First-principles data

LAK on r2SCAN geometries run on low-density amorphous InGaZnO4 (5.53 g/cm³), O atom (bonded to 2 In and 1 Zn; 3.96 Å from the defect) at an O vacancy holding one H (charge -1; as H on metal; the missing O was bonded to 3 In and 1 Zn; nearest metals In at 1.7 Å, Zn at 2.0 Å, In at 2.5 Å, In at 2.7 Å and In at 2.8 Å) (remark: such values missed their lab check; a learned potential made the glass; it may ionize in a larger cell; metals trap two of the electrons, and in HSE06 such forms are almost never as stable as charge +1) finished: ¹⁷O QCC (C_Q) = 4.56 MHz